Task: estimate the DD-RSH-CAM result for TaCs2OCl5 (space group I4mm, tetragonal).
Answer: calculated direct band gap 6.208 eV

Q: What does PET-OMat-S (machine-learned potential) give for CuCo3CaB (space group P6/mmm, hexagonal) (+1.5% biaxial strain in the (0001) plane, other dimensions held)?
A: The strain energy is 4.061 meV atom⁻¹ and the ⟨σ_∥⟩ (tension positive) is 3.289 GPa.

Q: What does PBEsol give for GaB2N2P (space group P3m1, trigonal) (remark: doubtful: the gap is so narrow that the bands may be inverted)?
A: The conduction-band effective mass is 0.35 m0.

Q: What does AM05 give for Ca8Te3SeCl8 (space group C2/m, monoclinic) (remark: doubtful: it includes the strain energy of another functional's geometry)?
A: The E_form is -1.86 eV per atom.